First-principles data

Crystal  Symmetry  System  experiment  Theory  Remark  Result
La$_{6}$In$_{2}$O  Fm-3m  -  -  DFT (PBEsol)  -  N(E) within ~0.4 eV of E$_{F}$ 1.117 states/eV per atom
Hf$_{5}$Se$_{9}$Te  P3m1  bromine atom occupying a selenium lattice site (site 1 of 9), 1 in 27  -  rVV10  -  N(E) within ~0.4 eV of E$_{F}$ 0.248 states/eV per atom
La$_{2}$AuGe(110)  Fm-3m  7.9 Å film  -  hybrid DFT (HSE06)  -  computed band gap 0.00 eV
Mg$_{3}$RhPt$_{2}$In$_{3}$(10-10)  P-62m  20.0 Å film  -  DFT (r2SCAN)  doubtful: it includes the strain energy of another functional's geometry  E$_{surf}$ 1.15 J/m^2
Pd6SnTe2  I4mm  -  -  optB88-vdW  -  computed band gap 0.00 eV
Ti4Pt3NiGe4  P-4m2  As substituting for Ge (4-fold site), 1 in 16  -  DFT (PBEsol)  -  computed largest gap near E$_{F}$ 0.710 eV; computed E$_{LUMO}$ − E$_{HOMO}$ 0.000 eV
MgSn$_{5}$Te$_{6}$  C2/m  -  -  hybrid DFT (HSE06)  doubtful: it includes the strain energy of another functional's geometry  formation energy -0.38 eV/atom
Sb$_{4}$Se$_{3}$Te$_{3}$  Immm  -  -  DFT (PBEsol)  -  N(E) within ~0.2 eV of E$_{F}$ 0.590 states/eV per atom
tolovkite (IrSbS)  P213  (001) surface, 9.0 Å film  -  hybrid DFT (HSE06)  -  computed band gap 0.81 eV
Pd$_{3}$S$_{2}$(10-11)  R32  8.7 Å film  -  r2SCAN+rVV10  -  workfunction 4.91 eV
cadmium(II) fluoride(110)  P4$_{2}$/mnm  10.8 Å film  CdF2 (Fm-3m): ionisation energy 11.7 eV (photoemission threshold, UPS)  DFT (PBEsol)  -  ionisation energy 7.91 eV
CoNiAs(110)  F-43m  9.5 Å film  -  WC  -  workfunction 4.62 eV
VRuNiGa  I-4m2  -  -  hybrid DFT (HSE06)  -  computed band gap 0.00 eV
Ta$_{3}$V$_{3}$Si$_{2}$  R32  -  -  DFT (LDA)  -  N(E) within ~0.4 eV of E$_{F}$ 1.131 states/eV per atom
ZrSe  I41md  -  -  DFT (r2SCAN)  -  cell parameter a 3.593 Å; cell length c 12.49 Å; D$_{calc}$ 7.014 g/cm^3; average nearest-neighbour interatomic distance 2.744 Å; average nearest-neighbor distance around Se (CN = 6) 2.747 Å
TaMoSe4  Pm  sheet, 3 layers  -  r2SCAN+D3(BJ)-ATM+SOC  -  computed band gap 0.00 eV